Calculated properties

1. AlIrMn2 in P1, no. 1: DFT-r2SCAN magnetic moment 0.00 μB/atom
2. AgIr2Cr in P63/mmc, no. 194: DFT-r2SCAN largest atomic moment 2.13 μB, magnetisation 0.00 T, size of the spin polarisation at Fermi level 0.00 %, lead of parallel spins over the best other order -132 meV per magnetic atom
3. Cr7Ge in C2/m, no. 12: DFT-r2SCAN volume 13.4 Å³/atom
4. Y2Te2S in Fddd, no. 70: r2SCAN+rVV10 formation energy -1.91 eV/atom
5. TiTaF7 in I4/mmm: r2SCAN+U+rVV10 largest atomic moment 0.72 μB, magnetisation 0.00 T, lead of parallel spins over the best other order -1.2 meV per magnetic atom
6. ZrWB3 in Cmcm: DFT-r2SCAN volume 11.5 Å³/atom
7. CrMn3NaSe5 in Ama2, no. 40: DFT-HSE06 calculated band gap 1.31 eV
8. Sn2Zn5Pt3 in P63/mmc, no. 194: DFT-r2SCAN formation energy -0.30 eV/atom
9. Mn6V3C in I4/mmm, no. 139, without spin polarization: DFT-r2SCAN formation energy 0.09 eV/atom
10. Ba3YInSb4 in Pnma: DFT-r2SCAN formation energy -1.14 eV/atom
11. Co6Mn3Ge2P in Cmcm, no. 63: DFT-r2SCAN volume 11.5 Å³/atom
12. Co7Ge3 in C2/m, no. 12: DFT-r2SCAN largest atomic moment 1.95 μB, magnetisation 1.01 T, size of the spin polarisation at Fermi level 34 %, lead of parallel spins over the best other order 39 meV per magnetic atom
13. Cs2Hg2S3 in Amm2: DFT-r2SCAN density 4.52 g/cm³, energy above competing phases 46 meV/atom, cohesive energy 2.39 eV/atom
14. TiY2LaLiO7 in P21, no. 4: DFT-r2SCAN formation energy -3.49 eV/atom
15. Cu3In2Ga3P2S6 in I-43m, (211) surface: r2SCAN+rVV10 surface energy 0.97 J/m2
16. Nb11FeO12 in I4/mmm, no. 139: DFT-r2SCAN magnetic moment 0.00 μB/atom